[r2SCAN+rVV10] amorphous HfO2 with 6.7 OH per 100 Å² of surface, full inhibitor layer of 1-hexyne (bound by BuCCH + OH* → C6H9* + H2O), 1.19 nm² supercell, coverage of 5.0 molecules/nm² (remark: one patch of a glass that a learned potential made; the full layer is unfavourable at 200 °C and 100 Pa): slab HOMO energy vs. vacuum = -4.94 eV, slab CBM position on the absolute (vacuum) energy scale = -1.52 eV
[RPBE ΔSCF on r2SCAN+rVV10 geometries] Ru(0001) with one hcp-bound O atom per four top-layer Ru atoms (2×2 periodicity), F atom (bonded to Hf, and to Ru of the surface; one of 2 alike) of intact adsorbed HfF4, coverage = 0.99/nm2 (remark: not checked against measurements): F 1s core-level shift (CLS) from F bound to Hf in gas-phase HfF4 after conversion to the vacuum scale by adding the adsorbate-free surface's work function = -3.43 eV
[HSE06 at r2SCAN's lattice] m-ZrO2, Hf–H defect pair (Hf_Zr–H_i), charge +1, C1 symmetry, local vibrational mode: the 2nd highest of 2, a bend or wag of H across its bond to O: harm. freq. = 969 cm-1
[r2SCAN+rVV10] zinc blende Ga0.75Sc0.25N with compensating vacancies on 4.17% of the cation sites and compensating vacancies on 4.17% of the N sites, stress-free, one quasi-random Ga34Sc12N46 cell: ECN(Sc) = 3.9, average length of bonds to Sc = 2.068 Å, ECN(Ga) = 3.8, average length of bonds to Ga = 1.946 Å, ECN(N) = 3.8, average length of bonds to N = 1.970 Å
[LC-ωPBE-D3(BJ)/SMD//B3LYP-D4 with no outer waters] inner-sphere complexation of [CrF(H2O)5]²⁺ with F⁻ in water to give [CrF2(H2O)4]⁺ and H2O (remark: the same calculation in ωB97M-V/SMD missed its lab check; the method's mean absolute error on like measurements is 8.8 log units): log₁₀ K_bind (25 °C) = 20.1
[rev-vdW-DF2] Si-terminated MoSi2(10-11) slab (hexagonal bulk structure) with CH4 adsorbed: intra-adsorbate C–H bond length = 1.10 Å
[PBEsol (partly with r2SCAN force constants) + T-matrix and Boltzmann transport] cubic diamond (C), substitutional Mg impurity, 1 × 10^20 defects per cm^3, each with charge +1 and 3 unpaired electrons, no phonon scattering by free carriers (remark: the same calculation in r2SCAN missed its lab check on dopants that give free carriers; leaves out scattering by the defect's spin or reorientation; from a small supercell, whose images affect the defect strongly): κ_lat(200 K) = 1050 W m-1 K-1, κ_lat(400 K) = 523 W m-1 K-1, κ_lat(600 K) = 433 W m-1 K-1
[PBEsol] beta-Si3N4, Sb interstitial migration, path: the lowest for long-range travel along one line, charge +1 (remark: not checked against measurements): lowest eigenvalue of the saddle-point elastic dipole tensor relative to the orientation-averaged ground state (positive for lattice expansion) = -1.4 eV, middle eigenvalue of ΔP = P_saddle − ⟨P_ground state⟩, with ⟨ ⟩ the average over orientations (positive for lattice expansion) = 0.3 eV, largest principal value of the saddle-point elastic dipole tensor relative to the orientationally averaged ground-state dipole tensor (positive for lattice expansion) = 0.3 eV
[ωB97M-V//ωB97X-D3(BJ)] gaseous TiCl2I, name: dichloroiodotitanium (remark: unsure, as CCSD(T) disagrees): vertical ionization potential = 9.17 eV
[PBE0-D3(BJ)//ωB97X-D3(BJ)] gas-phase dissociative ionization e⁻ + Et2S → CH3CH2SCH2CH2 + H⁺ + 2 e⁻, parent molecule: diethyl sulfide (remark: not checked against measurements): 0 K thermochemical threshold energy = 17.73 eV
[PBEsol] polar orthorhombic (Pca21) HfO2 with 6.25% Ce on the cation sites, the dopants filling adjacent cation planes in turn, normal to the b axis, free of stress, Hf30Ce2O64 per cell, coherent 180° polarization switching through the tetragonal (t) phase (remark: not checked against measurements): energy barrier for polarization reversal = 67.4 meV per formula unit, reaction energy of polarization switching, E_final − E_initial, without dopant rearrangement = -0.1 meV per formula unit, Ps along c (ΔP/2) = 52.0 μC cm⁻²
[r2SCAN+rVV10] methylated amorphous SiO2 with 2.8 × 10¹⁴ Si-CH3/cm² and 1.4 × 10¹⁴ OH/cm² (SiOCH model), reaction C3H9OSi* + H* → C3H10OSi at a full inhibitor layer of (diethylamino)trimethylsilane (bound by SiMe3(NEt2) + H* → SiC3H9* + C4H11N; 0.7 per nm²), simulation cell cross-section 1.45 nm² (remark: this method missed its lab check on layers' densities and losses; from a constrained structure, not a true saddle; one patch of a glass that a learned potential made; the products lie above the transition state; the saddle may be that of another motion; the slab may have a lower form): activation energy = 5.70 eV
[collision theory for hard spheres 5 Å across] gas-phase abstraction pathway from VCl4 + SiH3 to VCl3 + SiH3Cl (remark: not checked against measurements; no saddle was found, and the real rate may be far lower): log10 of the upper-bound bimolecular rate constant in cm³/(molecule·s) at 100 °C (high-pressure limit) = -9.4, log10 of the upper-bound bimolecular rate constant in cm³/(molecule·s) at 200 °C (high-pressure limit) = -9.3, log10 of the upper-bound bimolecular rate constant in cm³/(molecule·s) at 300 °C (high-pressure limit) = -9.3, log10 of the upper-bound bimolecular rate constant in cm³/(molecule·s) at 400 °C (high-pressure limit) = -9.2
[HSE06-D3(BJ) on r2SCAN+rVV10 geometries] one Ne atom on free-standing graphene with a ten-atom hole (two fused rings) whose 8 rim atoms each carry one H (remark: r2SCAN+rVV10 missed its lab check on the few such cases measured; partly strain, at r2SCAN+rVV10's lattice constant): ΔETS for permeation (vs. free gas) = 0.135 eV, activation energy for permeation from the physisorbed state = 0.175 eV
[DD-RSH-CAM] fluorite CaF2, Ni replacing Ca (remark: this charge state isn't settled): nearest-neighbor Ni-F distance (charge state +4) = 1.71 Å, distance of the Ni atom from the lattice site, charge +4 = 0.63 Å, nearest-neighbor Ni-F distance (charge state +3) = 1.87 Å, distance of the Ni atom from the lattice site, charge +3 = 0.41 Å, nearest-neighbor Ni-F distance (charge state +1) = 2.08 Å, distance of the Ni atom from the lattice site, charge +1 = 0.00 Å
[RPBE//rev-vdW-DF2] decomposition of adsorbed Al(N(CH3)2)3I to adsorbed Al(N(CH3)2)2I and adsorbed N(CH3)2 on Al3Ta(110) with Al termination (remark: this method puts whole depositions too far uphill): reaction energy for separately adsorbed reactants and products = -1.31 eV
[PBEsol ΔSCF on r2SCAN geometries] 4H-SiC, B–vacancy defect pair (B_Si–V_C), 4H polytype, charge -1, on the C site with 4 Si at 1.88 to 1.90 Å and the Si site with 4 C at 1.88 to 1.89 Å, atom: C with 1 B at 1.63 Å and 3 Si at 1.90 to 1.92 Å, 1.6 Å from the defect (remark: such values missed their lab check): C 1s BE shift referenced to the same crystallographic site in the pristine host = -0.18 eV, C 1s BE shift referenced to the mean over C sites in the pristine host = -0.21 eV
[r2SCAN + SOC] Lu2AlSi2 (Immm), r2SCAN-relaxed structure, a < b < c: ballistic-limit conductance per cross-sectional area, current crossing the (111) plane = 0.518 ×10¹⁵ S/m²
[HSE06 on r2SCAN geometries] am-InGaZnO4, O vacancy holding one H (charge 0; as H on metal; the missing O was bonded to 2 In, 1 Ga and 1 Zn; nearest metals In at 1.9 Å, In at 2.1 Å, Zn at 2.2 Å, Ga at 3.3 Å and Ga at 3.4 Å) (remark: not checked against measurements; a learned potential made the glass; it may ionize in a larger cell; this form is never the stable one in HSE06): RMS field spread σB of the whole In, Ga and H EPR hyperfine pattern about its center of gravity = 396.4 mT, standard deviation of the full EPR spectrum due to In, Ga and H hyperfine splittings excluding the largest-contributing nucleus = 44.8 mT, fractional spin participation ratio in a supercell of approximately 170 atoms = 0.038
[TASK] thin-film stack with amorphous Y2O3 over amorphous SiO2, IF2 (remark: one small model of the interface; the same calculation in HSE06 missed its lab check): VB offset (positive when the VBM of a-Y2O3 lies above that of a-SiO2) = 1.97 eV, ΔEC = EC(a-SiO2) − EC(a-Y2O3) = 1.00 eV
[RPBE on r2SCAN geometries] RuTi (Pm-3m), vacancy-mediated migration of Al, substitutional on the Ru site, paired with V_Ru (remark: not checked against measurements; a structure wasn't relaxed in its final electronic state; an upper bound; activation energies built on it missed their lab check): migration energy for three-dimensional diffusion = 3.97 eV, peak energy of the highest impurity–vacancy exchange step, measured from the most strongly bound impurity–vacancy pair = 2.30 eV
[PBE0-D3(BJ)] the gas-phase reaction SiH3(NHEt) → SiH4 + HN=CHMe (remark: not checked against measurements): ΔH‡ (298 K), one step = 300.8 kJ/mol, ΔS‡ (298 K, 1 bar), one step = -15 J/(mol K)
[TASK] L12 Pt3Ag (Pm-3m) (remark: not checked against measurements): combined area of the spin-up and spin-down Fermi surfaces = 43.7 Å⁻², average Fermi velocity = 6.35 ×10⁵ m/s, DOS at EF = 0.842 states/(eV atom)
[ωB97X-D3(BJ)] product complex of the gas-phase reaction Si(CH3)2(N(CH3)2)2 + Si(OH)2(OSiH3)2 → Si(CH3)2(N(CH3)2)(OSi(OH)(OSiH3)2) + HN(CH3)2, singlet; second reactant: a molecular model of a geminal silanol; surface modeled: silica: Si–N distance (bond broken in the reaction) = 4.96 Å, MBO(Si–N) for the bond broken during the reaction = 0.00, H–O distance (bond broken in the reaction) = 4.64 Å, MBO(H–O) for the bond broken during the reaction = 0.00, Si–O distance (bond formed in the reaction) = 1.65 Å, Mayer bond order (MBO) of the Si–O bond created during the reaction = 1.07
[scalar-relativistic r2SCAN] system of two uncharged Zn atoms in free space, lowest-lying state found, unrestricted orbitals: N↑ − N↓ at 0.25 Å separation = 2, N↑ − N↓ at 0.3 Å separation = 2, N↑ − N↓ at 0.35 Å separation = 2, N↑ − N↓ at 0.4 Å separation = 2, N↑ − N↓ at 0.45 Å separation = 2, N↑ − N↓ at 0.5 Å separation = 2
[r2SCAN+rVV10] initially bare AlN(10-10), after adsorbing 4.3 F per nm², 0.93 nm² cell (remark: a rebuilt layer, which a real surface needn't reach): HOMO level of the slab's upper half relative to vacuum = -5.65 eV, conduction band minimum of the slab's upper half relative to vacuum = -3.93 eV
[r2SCAN] amorphous InGaZnO_x (In/Ga/Zn molar ratio 3/1/2), Zn atom (neighbours O at 1.98, 2.00, 2.09 and 2.33 Å; H at 1.67 Å; nearest metal Ga at 2.99 Å; 1.67 Å from the defect) at an O vacancy holding one H (charge -1; as H on metal; the missing O was bonded to 2 In, 1 Ga and 1 Zn; nearest metals Ga at 1.9 Å, Zn at 1.9 Å, In at 2.1 Å, In at 2.3 Å and In at 3.7 Å) (remark: such values missed their lab check; a learned potential made the glass; metals trap two of the electrons, and in HSE06 such forms are almost never as stable as charge +1): C_Q (e²qQ/h) of ⁶⁷Zn = 20.1 MHz, asymmetry parameter of the nuclear quadrupole interaction = 0.61
[PBEsol] Zr3Cu4Ge2 (P-62m), r2SCAN lattice parameters and atomic positions: average Fermi velocity = 2.71 ×10⁵ m/s
[HSE06 on r2SCAN geometries] indium zinc oxide (amorphous, 1 In per 5 Zn), Zn atom (neighbours O at 1.96, 1.98, 2.01 and 2.12 Å; H at 1.76 Å; nearest metal Zn at 2.68 Å; 1.76 Å from the defect) at interstitial H (charge 0; as H on metal; nearest metals Zn at 1.7 Å, Zn at 1.8 Å, Zn at 2.9 Å, Zn at 3.2 Å and Zn at 3.2 Å) (remark: a learned potential made the glass; the isotropic part lacks core polarization; this form is never the stable one in HSE06): A_iso(⁶⁷Zn) = -47.5 MHz, smallest-magnitude principal component of the zinc-67 hyperfine interaction = -36.0 MHz, ⁶⁷Zn hyperfine tensor eigenvalue of second-largest magnitude = -44.1 MHz, principal ⁶⁷Zn hyperfine coupling constant of largest magnitude = -62.4 MHz
[a collision-limit estimate on ωB97M(2)//PBE0-D3(BJ)] gas-phase reaction Pd(triaz)2 → Pd(triaz) + triaz, triaz: 1,3-diisopropyltriazenido (remark: not checked against measurements): upper bound on log10(k∞/s⁻¹) at 200 °C = -16.1, upper bound on log10(k∞/s⁻¹) at 300 °C = -9.3, upper bound on log10(k∞/s⁻¹) at 400 °C = -4.6
[PBE0-D3(BJ)//ωB97X-D3(BJ)] gaseous WF5, name: tungsten pentafluoride (remark: not checked against measurements): vertical ionization potential = 9.57 eV, IE_ad = 9.01 eV, vertical electron affinity (VEA) = 1.56 eV, adiabatic electron affinity Eea = 2.24 eV, E(neutral) − E(anion) at the anion's equilibrium geometry = 3.16 eV
[scalar-relativistic r2SCAN] O + Cr system (two neutral atoms in free space), lowest-lying state found, rV(r)/(Z_1Z_2) in atomic units (remark: not checked against measurements): interatomic screening function at 0.4 Å separation = 0.118, interatomic screening function at 0.45 Å separation = 0.0963, interatomic screening function at 0.5 Å separation = 0.0771, interatomic screening function at 0.6 Å separation = 0.0478, interatomic screening function at 0.7 Å separation = 0.0294, interatomic screening function at 0.8 Å separation = 0.0183